DFT results

YRh2Si2 (space group I4/mmm) by r2SCAN meta-GGA → Drude plasma frequency 4.3 eV, ⟨v_F²⟩^(1/2) 0.50 ×10⁶ m/s, total DOS at the Fermi level (both spins) 0.46 per eV per atom, Eliashberg coupling constant λ 0.34, transport EPC parameter 0.34, phonon energy at 50% of the integrated transport EPC strength λtr 20 meV
MoNbTi (space group P3m1, #156) by r2SCAN meta-GGA → Drude plasma frequency 5.1 eV, ⟨v_F²⟩^(1/2) 0.38 ×10⁶ m/s, ω_log 18 meV, root-mean-square phonon energy ħω_2 weighted by electron–phonon coupling 21 meV, product λ⟨ω²⟩ of electron-phonon coupling strength and mean-square phonon energy 330 meV², energy below which phonons contribute 50% of the EPC constant λ 20 meV
BaIrIn2 (space group Cmcm) by PBEsol with spin–orbit coupling → Drude plasma frequency 3.2 eV, ⟨v_F²⟩^(1/2) 0.45 ×10⁶ m/s, total DOS at the Fermi level (both spins) 0.48 per eV per atom, Eliashberg coupling constant λ 0.43, transport EPC parameter 0.42, phonon energy at 50% of the integrated transport EPC strength λtr 8.9 meV
paolovite (Pd2Sn) by PBEsol with spin–orbit coupling → a-axis plasma energy 4.6 eV, plasma energy ħω_p in the b direction 5.1 eV, plasma energy along the c axis 4.3 eV
YRu4P12 (space group Im-3) by r2SCAN meta-GGA → Drude plasma frequency 1.6 eV, ⟨v_F²⟩^(1/2) 0.22 ×10⁶ m/s, ω_log 24 meV, root-mean-square phonon energy ħω_2 weighted by electron–phonon coupling 30 meV, product λ⟨ω²⟩ of electron-phonon coupling strength and mean-square phonon energy 580 meV², energy below which phonons contribute 50% of the EPC constant λ 23 meV
As3GeLa8Se4 (space group R-3m, #166) by r2SCAN meta-GGA → a-axis plasma energy 3.7 eV, plasma energy along the c axis 3.7 eV
ScMnSi (space group P-62m) by DFT (PBEsol) → Drude plasma frequency for carriers of each spin separately 1.3 eV, density of states at the Fermi level per spin 0.37 per eV per atom, λep in each spin channel 0.43, transport electron-phonon coupling constant for each spin channel 0.44
CaSiZn (space group P63/mmc, #194) by r2SCAN meta-GGA → Drude plasma frequency 1.5 eV, ⟨v_F²⟩^(1/2) 0.34 ×10⁶ m/s, ω_log 17 meV, root-mean-square phonon energy ħω_2 weighted by electron–phonon coupling 22 meV, product λ⟨ω²⟩ of electron-phonon coupling strength and mean-square phonon energy 66 meV², energy below which phonons contribute 50% of the EPC constant λ 20 meV
Mg3PdPt2Sc3 (space group P-62m, #189) by PBEsol with spin–orbit coupling → Drude plasma frequency 2.8 eV, ⟨v_F²⟩^(1/2) 0.24 ×10⁶ m/s, total DOS at the Fermi level (both spins) 0.97 per eV per atom, Eliashberg coupling constant λ 0.76, transport EPC parameter 0.87, phonon energy at 50% of the integrated transport EPC strength λtr 8.6 meV
IrMgTb4 (space group F-43m, #216) by r2SCAN meta-GGA → Drude plasma frequency 1.7 eV, ⟨v_F²⟩^(1/2) 0.19 ×10⁶ m/s, total DOS at the Fermi level (both spins) 0.79 per eV per atom, Eliashberg coupling constant λ 0.51, transport EPC parameter 0.52, phonon energy at 50% of the integrated transport EPC strength λtr 7.8 meV
BaP2Ru2 (space group I4/mmm, #139) by r2SCAN meta-GGA → Drude plasma frequency 3.3 eV, ⟨v_F²⟩^(1/2) 0.51 ×10⁶ m/s, total DOS at the Fermi level (both spins) 0.33 per eV per atom, Eliashberg coupling constant λ 0.23, transport EPC parameter 0.24, phonon energy at 50% of the integrated transport EPC strength λtr 19 meV
AsSc2Te (space group R-3m, #166) by r2SCAN meta-GGA → Drude plasma frequency 3.7 eV, ⟨v_F²⟩^(1/2) 0.51 ×10⁶ m/s, ω_log 20 meV, root-mean-square phonon energy ħω_2 weighted by electron–phonon coupling 22 meV, product λ⟨ω²⟩ of electron-phonon coupling strength and mean-square phonon energy 120 meV², energy below which phonons contribute 50% of the EPC constant λ 22 meV